GGA-PBEsol run on TaC [P-62m, hexagonal] finished: near-Fermi-level density of states (DOS, window half-width ≈ 0.2 eV) = 0.598 states/eV per atom
PBEsol+SOC run on HfPd4Al3 [R-3m, rhombohedral] finished: near-Fermi-level density of states (DOS, window half-width ≈ 0.2 eV) = 0.475 states/eV per atom
r²SCAN run on V6MoMn [Cmmm, orthorhombic] finished: near-Fermi-level density of states (DOS, window half-width ≈ 0.2 eV) = 1.077 states/eV per atom
r²SCAN run on ScSb [P4/mmm, tetragonal] finished: near-Fermi-level density of states (DOS, window half-width ≈ 0.2 eV) = 1.088 states/eV per atom, Fermi velocity averaged over the Fermi surface = 3.158 10⁵ m/s
GGA-PBEsol run on ZrScGa4 [P6/mmm] finished: near-Fermi-level density of states (DOS, window half-width ≈ 0.2 eV) = 0.287 states/eV per atom
r2SCAN+rVV10 run on HfNi4Li [F-43m] finished: near-Fermi-level density of states (DOS, window half-width ≈ 0.2 eV) = 0.802 states/eV per atom
r2SCAN+rVV10 run on CoPd2CuSn4 [P3m1, trigonal] finished: near-Fermi-level density of states (DOS, window half-width ≈ 0.2 eV) = 0.526 states/eV per atom
OFR2 run on Zr2Nb3Cr [R-3m] finished: near-Fermi-level density of states (DOS, window half-width ≈ 0.2 eV) = 1.576 states/eV per atom